Cd$_{6}$BeS$_{3}$Te$_{4}$ in R3m, no. 160, under 4 GPa; DFT (r2SCAN); cell volume per atom 27.1 A^3/atom
HgZnSeTe in Pmn2$_{1}$, no. 31; DFT (PBEsol); density of states within about 0.2 eV of the Fermi energy 0.020 states/eV per atom
Ne (neon) in Fm$\bar{3}$m, no. 225; HSE06+D3 (remark: doubtful: two programs disagree under rVV10); cell volume per atom 18.0 A^3/atom
B2 RhTi in Pm-3m; DFT (PBEsol) (remark: doubtful: the cell is unstable against strain in DFT); stiffness matrix element C11 163.0 GPa; stiffness matrix element C12 229.3 GPa; stiffness matrix element C44 67.35 GPa
Nb$_{2}$MoAl in Pm$\bar{3}$m, no. 221; DFT (LDA); calculated band gap E$_{g}$ 0.00 eV
Kr (krypton) in Fm$\bar{3}$m, no. 225, under 3 GPa; DFT (LDA); electron effective mass 0.38 m_0 [experiment: Kr (solid, Fm-3m) at ambient pressure: electron mass = 0.5 m_e (from Wannier series of methyl iodide impurity, impurity absorption spectra)]
RaBi$_{2}$O$_{6}$ in P$\bar{3}$1m, no. 162; DFT (r2SCAN); compression modulus 75 GPa
Sc$_{2}$GeSe$_{4}$ in P1, no. 1, ordering with P1 symmetry, 61% of pairs unlike; hybrid DFT (HSE06); ΔE relative to the C2/m configuration 9.934 meV per atom
Ni$_{2}$CoCuIn$_{2}$ in P3m1, no. 156; DFT (r2SCAN); density of states within about 0.2 eV of the Fermi energy 0.441 states/eV per atom; near-E$_{F}$ spin polarization -10.04 %; max. atomic spin moment m$_{s}$ 1.469 Bohr magnetons
ReGe in P2$_{1}$3, no. 198; PET-OMat-S (machine-learned potential); ΔH$_{f}$ 0.12 eV atom⁻¹
Cd$_{4}$Hg$_{2}$S$_{5}$Se in P3m1, no. 156; DFT (r2SCAN); ΔH$_{f}$ -0.60 eV atom⁻¹
CrPt$_{3}$ in Pmmn, no. 59; TM (remark: not the ground state; doubtful: it includes the strain energy of another functional's geometry); ΔH$_{f}$ -0.14 eV atom⁻¹
LiSc$_{2}$BiO$_{6}$ in R3, no. 146, (0001) in-plane biaxial strain of -2.25%; DFT (PBEsol); electron effective mass 0.71 m_0
CuLa3Se7Sn in P6_3, hexagonal; DFT (r2SCAN); ΔH$_{f}$ -1.65 eV atom⁻¹
Ir$_{2}$CoPdSi$_{2}$ in P3m1, no. 156, (0001) in-plane biaxial strain of -2%; r²SCAN+rVV10; net magnetization 0.19 μB/atom
Ba2AlGaSn2H2 in P3m1, +2.25% uniaxial strain along [0001], other dimensions held; GLLB-SC; orientationally averaged effective hole mass (harmonic average) 0.097 m_0
CaZn in Pm$\bar{3}$m, no. 221; optB88-vdW (remark: doubtful); energy relative to the Cmcm phase 34.54 meV per atom
triclinic magnesium pyrovanadate, (001) in-plane biaxial strain of -1.5%; PET-OMAD-S (machine-learned potential); energy relative to the unstrained structure 3.009 meV per atom; average in-plane stress (σ$_{xx}$ + σ$_{yy}$)/2 (tensile > 0) -2.639 GPa
K$_{3}$BP$_{2}$ in C2/c, no. 15; DFT (PBEsol); ΔH$_{f}$ -0.37 eV atom⁻¹
CrZn$_{12}$ in Im$\bar{3}$, no. 204; DFT (LDA) (remark: not the ground state); density of states within about 0.4 eV of the Fermi energy 0.423 states/eV per atom; near-E$_{F}$ spin polarization -2.29 %; max. atomic spin moment m$_{s}$ 2.183 Bohr magnetons
SrPbO$_{3}$ (strontium plumbate) in Pm$\bar{3}$m, no. 221; DFT (r2SCAN); D$_{calc}$ 7.518 g/cm3; average nearest-neighbor distance ⟨d$_{NN}$⟩ 2.291 angstrom; lattice parameter a 4.231 angstrom; Pb-site bond length averaged over the 6 nearest neighbours 2.115 angstrom [experiment: SrPbO3 (perovskite, Pnma): density = 7.828 g/cm³ (from unit-cell volume)]
ordered Hf$_{0.5}$Zr$_{0.5}$O$_{2}$ in P$\bar{4}$m2, no. 115, (001) in-plane biaxial strain of +1.2%; rev-vdW-DF2; calculated band gap E$_{g}$ 4.08 eV
Ni3GeSe2 in P63/mmc; r²SCAN+D3(BJ); cell volume per atom 15.8 A^3/atom
Fe3Pd3Mn2 in Pmmm, +0.8% biaxial strain in the (001) plane; PET-OMat-S (machine-learned potential) (remark: not the ground state); energy relative to the unstrained structure 1.196 meV per atom; average in-plane stress (σ$_{xx}$ + σ$_{yy}$)/2 (tensile > 0) 1.662 GPa